Compound & System & Functional & Remark & Binding energy of occupied level 1 (counted from the highest, with levels of like energy grouped) [eV] & Binding energy of occupied level 2 (counted from the highest, with levels of like energy grouped) [eV] & Binding energy of occupied level 3 (counted from the highest, with levels of like energy grouped) [eV] & Binding energy of occupied level 4 (counted from the highest, with levels of like energy grouped) [eV] & Binding energy of occupied level 5 (counted from the highest, with levels of like energy grouped) [eV] & Binding energy of occupied level 6 (counted from the highest, with levels of like energy grouped) [eV] \\
\hline
gaseous LaO & name: lanthanum monoxide & G0W0@ωB97X-D3(BJ)//ωB97X-D3(BJ) & not checked against measurements & 5.5 & 9.4 & 10.0 & 21.7 & 25.9 & 28.6 \\